First-principles data

Crystal; Symmetry; System; Theory; Remark; Result; experimental value
V2S3; R-3c; (10-11) surface, 7.0 Å film; r2SCAN meta-GGA; doubtful; ionization potential 5.40 eV; -
epsilon-dititanium nitride; -; indium atom occupying a titanium lattice site, on 1 of 16 sublattice sites; DFT (PBEsol); -; substitution energy 3.80 eV; -
CoAu2CuSn4; P3m1; (11-20) surface, 10.3 Å film; PET-OMat-S (machine-learned potential); -; surface energy 0.74 J/m²; -
Ga₇P₄Sb₃; Cm; arsenic atom occupying an antimony lattice site (site 1 of 3), on 1 of 9 sublattice sites; MACE-MPA-0 (machine-learned potential); -; substitution energy -0.62 eV; -
carbon(111) surface; Fd3̄m; film thickness: 10.3 Å, termination: H; DFT (PBEsol); -; calculated band gap 2.81 eV; bulk C (diamond, Fd-3m): band gap 5.5 eV (300 K)
Ca₃Au₂Zn₉; C2/m; -; HSEsol; -; density of states within about 0.4 eV of the Fermi level 0.326 states/eV per atom; -
Cu₄TeSe₅; Pmmn; arsenic atom occupying a selenium lattice site (next to 4 Cu), on 1 of 20 sublattice sites; WC; -; density of states within about 0.4 eV of the Fermi level 0.564 states/eV per atom; -
KGeO₆I(112̄0) surface; P312; 7.6 Å thick film; r2SCAN meta-GGA; -; surface energy 1.00 J/m²; -
Ti₅Al; Cmmm; -; HSE06 hybrid DFT; -; bulk modulus 123 GPa; -
Cs6RbKAu4P4; Cm; -; PBEsol+D3(BJ); doubtful: it includes the strain energy of another functional's geometry; energy of formation -0.44 eV per atom; -
In2Al3P3As2; Cm; Sn substituting for P (next to 4 Al), 6.67% Sn; DFT-LDA; -; "calculated widest gap near the Fermi level 0.934 eV; calculated gap between filled and empty levels 0.000 eV"; -
Cs₂Ca₂PAs; P4mm; bismuth atom occupying a phosphorus lattice site, 12.5% Bi doping; SCAN0; -; "calculated widest gap near the Fermi level 3.035 eV; calculated gap between filled and empty levels 3.035 eV"; -
Y₂ScWHf₃N₈; C2/m; -; r2SCAN meta-GGA; -; "mean distance from Sc to its 6 nearest neighbours 2.332 Å; mean distance from Y to its 6 nearest neighbours 2.369 Å"; -
Ir₂Sn₃; C2/c; -; PET-MAD-S 1.6 (machine-learned potential); -; volume 21.6 Å³ per atom; -
Cs₂LiTlCl₆; Fm3̄m; sodium atom occupying a lithium lattice site, on 1 of 4 sublattice sites; DD-PBE0; -; calculated gap between filled and empty levels 3.910 eV; -
GeSi8C; Cm; neutral Si-on-Ge antisite, 60-atom cell, from the pure elements; r2SCAN meta-GGA; -; defect formation energy -0.06 eV; -
YScSe₂; R3̄m; tellurium atom occupying a selenium lattice site, on 1 of 14 sublattice sites; AM05; doubtful: it includes the strain energy of another functional's geometry; substitution energy 1.08 eV; -
YAgSe₂(101̄0) surface; P3̄m1; 13.9 Å thick film; HSE06 hybrid DFT; -; "mean distance to the nearest neighbour 2.814 Å; distance between the film's outermost nuclei 12.72 Å; shortest distance between two atoms 2.767 Å"; -
Y₃CuGeS₇; P6₃; -; HSE06 hybrid DFT; -; "calculated widest gap near the Fermi level 2.903 eV; calculated gap between filled and empty levels 2.903 eV"; band gap 2.12 eV (hexagonal, approximate)
TaSiTe; P4/nmm; isolated sheet, 3-layer-thick film; r2SCAN+D3(BJ); -; density of states within about 0.2 eV of the Fermi level 0.395 states/eV per atom; -
Ir₄Zn₅(110) surface; I4/mmm; 22.5 Å thick film; HSE06 hybrid DFT; -; calculated band gap 0.00 eV; -
Pd3C; P6322; -; r2SCAN meta-GGA; -; "density 10.46 g/cm³; mean distance to the nearest neighbour 2.068 Å; lattice constant a 5.040 Å; lattice constant c 4.781 Å; mean distance from C to its 6 nearest neighbours 2.068 Å"; -
Mg₂VO₄; Fd3̄m; arsenic atom occupying an oxygen lattice site, on 1 of 16 sublattice sites; DFT (PBEsol); -; "lattice constant a 8.484 Å; mean distance from the doped site to its nearest neighbour 2.101 Å; change in volume per atom 5.654 %"; -
Au₃Ag₂In(112̄0) surface; P6̄m2; 4.4 Å thick film; DFT (PBEsol); doubtful; density of states within about 0.2 eV of the Fermi level 0.392 states/eV per atom; -
rhombohedral perovskite potassium niobium oxide; -; -; DFT (PBEsol); -; "lattice constant a 5.657 Å; lattice constant c 6.945 Å"; -
Co₂ZrGe₂; I4/mmm; -; MACE-MPA-0 (machine-learned potential); -; "shear modulus (Hill average) 73.51 GPa; Young's modulus (Hill average) 193.8 GPa; elastic constant C11 234.1 GPa; elastic constant C12 119.2 GPa; elastic constant C13 156.3 GPa; elastic constant C33 294.9 GPa"; -
ScCoSn₄; Fmmm; -; WC; -; density of states within about 0.4 eV of the Fermi level 0.541 states/eV per atom; -
Zr₃S₅Se; P1; iodine atom occupying a selenium lattice site, on 1 of 4 sublattice sites; r2SCAN+rVV10; -; "calculated widest gap near the Fermi level 1.190 eV; calculated gap between filled and empty levels 0.000 eV"; -
Sc4Ge2O; I4/mmm; Bi substituting for Ge, 1 in 10; PET-OMAD-S (machine-learned potential); -; substitution energy 0.61 eV; -
Sr₂AgAuO₄; C2/m; neutral silver on the strontium site, supercell size: 24 atoms; B3LYP; doubtful; net spin moment of the cell 1 μB; -
Sc₃S₂; R3̄c; -; DFT (PBEsol); -; energy of formation -1.57 eV per atom; -
WIr₅Al₄(101) surface; P4/mmm; 11.4 Å thick film; optB88-vdW; doubtful: it includes the strain energy of another functional's geometry; surface energy 2.80 J/m²; -